First-principles data

Task: estimate the r2SCAN+rVV10 result for one H2 molecule in a-Y2Si2O7 (at one cell's bottleneck, in a ring of 2 Y, 3 Si and 5 O atoms, centred 1.72 Å from the nearest atom of the undisturbed glass, closest contact H to O 2.18 Å, at the transition state) (remark: a learned potential made the glass).
Answer: harmonic vibrational frequency of the guest's highest mode with the glass atoms frozen 4420 cm-1, guest harm. vib. freq. (2nd highest, glass fixed) 1010 cm-1, 3rd highest guest harmonic frequency in the frozen-host approximation 660 cm-1, 4th highest harmonic frequency from the guest-only partial Hessian 630 cm-1 and 5th highest harmonic frequency from the guest-only partial Hessian 350 cm-1

Q: What does r2SCAN+rVV10 give for one H2O molecule in a-La2Si2O7 (most favorable site in one cell, center to nearest glass atom 2.52 Å before insertion, shortest contact after insertion 1.66 Å for H–O, no thermal motion) (remark: a learned potential made the glass; for the intact gas, which may also react with the glass)?
A: The 7th highest harmonic frequency from the guest-only partial Hessian is 320 cm-1, the 8th highest harmonic frequency from the guest-only partial Hessian is 280 cm-1 and the 9th highest harmonic frequency from the guest-only partial Hessian is 170 cm-1.

Task: estimate the r2SCAN+rVV10 result for one Ar atom in amorphous TiSi2O6 (at one cell's bottleneck, in a ring of 2 Ti, 4 Si and 6 O atoms, centred 1.86 Å from the nearest atom of the undisturbed glass, closest contact Ar to O 2.66 Å, at the transition state) (remark: a learned potential made the glass).
Answer: harmonic vibrational frequency of the guest's highest mode with the glass atoms frozen 260 cm-1 and guest harm. vib. freq. (2nd highest, glass fixed) 200 cm-1

Q: What does r2SCAN+rVV10 give for one H2O molecule in amorphous MgSiO3 (at one cell's lowest site, centred 1.61 Å from the nearest atom of the undisturbed glass, closest contact H to O 1.29 Å, at rest) (remark: a learned potential made the glass; bonds of the glass change; for the intact gas, which may also react with the glass)?
A: The harmonic vibrational frequency of the guest's highest mode with the glass atoms frozen is 3730 cm-1, the guest harm. vib. freq. (2nd highest, glass fixed) is 1610 cm-1, the 3rd highest guest harmonic frequency in the frozen-host approximation is 1520 cm-1, the 4th highest harmonic frequency from the guest-only partial Hessian is 1210 cm-1, the 5th highest harmonic frequency from the guest-only partial Hessian is 910 cm-1 and the 6th highest harmonic frequency from the guest-only partial Hessian is 700 cm-1.

Q: What does r2SCAN+rVV10 give for one H2O molecule in amorphous GeO2 (at one cell's bottleneck, centred 2.72 Å from the nearest atom of the undisturbed glass, closest contact H to O 1.99 Å, at the transition state) (remark: a learned potential made the glass; what the saddle joins is unconfirmed; one of the path's saddles is unconfirmed, so the barrier may be too low; a lower path may be missing)?
A: The harmonic vibrational frequency of the guest's highest mode with the glass atoms frozen is 3860 cm-1, the guest harm. vib. freq. (2nd highest, glass fixed) is 3730 cm-1, the 3rd highest guest harmonic frequency in the frozen-host approximation is 1620 cm-1, the 4th highest harmonic frequency from the guest-only partial Hessian is 410 cm-1, the 5th highest harmonic frequency from the guest-only partial Hessian is 260 cm-1 and the 6th highest harmonic frequency from the guest-only partial Hessian is 190 cm-1.

Task: estimate the r2SCAN+rVV10 result for one Ne atom in a-MgAl2O4 (most favorable site in one cell, center to nearest glass atom 2.46 Å before insertion, shortest contact after insertion 2.51 Å for Ne–Al, no thermal motion) (remark: a learned potential made the glass).
Answer: harmonic vibrational frequency of the guest's highest mode with the glass atoms frozen 240 cm-1, guest harm. vib. freq. (2nd highest, glass fixed) 190 cm-1 and 3rd highest guest harmonic frequency in the frozen-host approximation 140 cm-1